compound; symmetry; functional; minimum optical phonon frequency ω_min at the Γ point (imaginary modes negative) [1/cm]
ZnGa2Te4; P-42m; AM05; 52.82
hexagonal SiO2; P6322; HSE06; 10.16